Calculated properties

compound & symmetry & system & method & remark & calculated band-gap energy [eV] \\
\hline
ordered SnPb₃Se₃Te₀.₅S₀.₅ & Imm2, #44 & - & HSE06 hybrid DFT & - & 0.28 \\
barium gallium oxide BaGa₄O₇ & Pmn2₁, #31 & +1% biaxial strain in the (001) plane & r²SCAN-L & - & 3.12 \\
As₃B₇Sb₄ & R3, #146 & -1.2% biaxial strain in the (0001) plane & r2SCAN meta-GGA & - & 1.03 \\
Cr₂Ir intermetallic & Cmcm, #63 & -3% biaxial strain in the (001) plane & mBEEF & - & 0.00 \\
strontium silver iridium fluoride SrAg₂IrF₈ & P2/m, #10 & - & r2SCAN meta-GGA & - & 0.00 \\
BaPb₂ intermetallic & P6/mmm, #191 & - & HSE06 hybrid DFT & - & 0.00 \\
BeHgZnS3 & Imm2 & - & HSE06 hybrid DFT & - & 2.36 \\
PdCrSe4 & P2/m & - & vdW-DF-cx & - & 0.00 \\
BTe & P-3m1, #164 & on the lattice of BSe & revM11 & doubtful: the step to a band edge, which was taken from another method's bands, may not hold here & 4.55 \\
rubidium iron fluoride RbFeF₆ & R-3m, #166 & spins up-up-down & HSE06 hybrid DFT & - & 3.60 \\
Mg₅ZrTa₃ intermetallic & C2/m, #12 & C2/m order with 43% unlike pairs & HSE06 hybrid DFT & - & 0.00 \\
C₂₄H₁₈N₆ & P-1, #2 & - & HSE06+D3 & - & 0.59 \\
Ti₈FeCo₃In₄ intermetallic & P1, #1 & at 4 GPa & r2SCAN meta-GGA & - & 0.00 \\
Hg2SnGeP4 & I-4 & - & HSE03 & - & 0.44 \\
ordered Cd₀.₈Zn₀.₂S & I-4m2, #119 & -0.8% biaxial strain in the (001) plane & DFT-LDA & - & 1.02 \\
Cd3Zn3SSe5 & P3m1 & - & DFT (PBEsol) & - & 0.58 \\